{"formula": "Zn2PdAgBa", "sg": "F222", "xc": "r2SCAN", "atomic volume [Å³/atom]": 22}
{"formula": "Au2YMg2", "sg": "I4/mmm", "xc": "PBEsol", "atomic volume [Å³/atom]": 21}
{"formula": "Ca2Ge3O8", "sg": "C2/m", "case": "(110) surface, 5.1 Å film", "xc": "LDA", "IP [eV]": 7.2}
{"formula": "Pb2AcNaSe4", "sg": "I-4m2", "xc": "SevenNet-l3i5 (machine-learned potential)", "formation energy [eV/atom]": -1.1}
{"formula": "In3RhScMg", "sg": "Pmma", "case": "Hf atom occupying a Sc lattice site, 1 in 4", "xc": "r2SCAN", "substitutional energy [eV]": 1.2}
{"formula": "Rh2Pt2Ca3Ge4", "sg": "Immm", "case": "neutral Ge vacancy (3-fold site), 33-atom cell", "xc": "r²SCAN+SOC", "N(E) within ~0.4 eV of EF [states/eV per atom]": 0.386}
{"formula": "GaCo5Mn6", "sg": "Cmmm", "xc": "r2SCAN", "formation energy [eV/atom]": -0.2}
{"formula": "Bi2SSe2", "sg": "Pnma", "case": "(0 1 0) face, 8.1 Å film", "xc": "r2SCAN", "IP [eV]": 5.8}
{"formula": "chalcostibite CuSbS2", "case": "As atom occupying a Cu lattice site, 1 in 8", "xc": "PET-OMAD-S+D3(BJ) (machine-learned potential)", "remark": "doubtful: it relaxed to a cell whose proportions differ from the given one's by over 8%", "substitutional energy [eV]": 2.1}
{"formula": "Fe2Si", "sg": "P-3m1", "case": "Pb substituting for Si, 1 in 12", "xc": "r2SCAN", "remark": "doubtful", "N(E) within ~0.4 eV of EF [states/eV per atom]": 0.559, "DOS spin polarization near EF [%]": -6.18, "total magnetic moment per cell [μB]": 38.22, "largest atomic spin magnetic moment [μB]": 2.781}
{"formula": "β-Ga2Se3", "case": "Bi atom occupying a Se lattice site (site 2 of 3), 1 in 30", "xc": "r²SCAN+D3(BJ)+SOC", "remark": "doubtful: it includes the strain energy of another functional's geometry", "substitutional energy [eV]": 2.1}
{"formula": "CrKS2", "sg": "P-3m1", "case": "(11-20) face, 7.2 Å film", "xc": "HSEsol", "magnetization M [μ_B/atom]": 0.8}
{"formula": "MgLiFrTe2", "sg": "I-4m2", "case": "(1 0 0) face, 6.9 Å film", "xc": "PBEsol", "remark": "doubtful: the cells may differ in a second way, such as a distortion that only some of them made, so their differences needn't come from the stated change", "calculated band gap [eV]": 1.3}
{"formula": "AgLaO", "sg": "P4/nmm", "xc": "HISS+SOC", "calculated band gap [eV]": 0.0}
{"formula": "Li2O", "sg": "P42/mnm", "case": "(1 0 1) face, 10.0 Å film", "xc": "LDA", "remark": "doubtful: it includes the strain energy of another functional's geometry", "surface energy γ [J/m^2]": 1.0}
{"formula": "GaTi3O6", "sg": "R3", "xc": "PBEsol", "formation energy [eV/atom]": -2.7}